triclinic AgOF in P-1; r2SCAN; shear modulus: 5.3 GPa; E: 14.9 GPa; Poisson ratio: 0.42; volumetric mass density: 5.28 g cm⁻³; bulk modulus of elasticity: 16.4 GPa; elastic anisotropy index Aᵁ: 10
orthorhombic Ag2ScCl5 in Cmcm; r2SCAN+rVV10; theoretical minimum vertical gap between the valence and conduction bands: 3.05 eV
tetragonal CaScSn6 in P4/mmm; r2SCAN; unscreened Drude plasma energy: 5.68 eV; minimum Drude plasma frequency over polarization directions: 5.52 eV; lowest plasmon excitation energy: 13.57 eV; LSPR quality factor −ε′/ε″ (λ = 633 nm): 0.84; opaque-surface solar absorptance α_sol: 23 %; VLT (10 nm film): 15 %
tetragonal Ta3W2Pd in P4/mmm; r2SCAN; ε″ (interband, 3 eV): 16; ε″ (interband, 5 eV): 15